First-principles data

Task: estimate the HSE06 with spin-orbit coupling where it matters, over all directions result for monoclinic Sr2MgB2O6 (space group C2/m, #12).
Answer: electron band mass 0.57 m0

Q: What does r²SCAN, without spin-orbit coupling, over all directions give for Ba3SiO5 (space group I4/mcm)?
A: The electron band mass is 1.82 m0.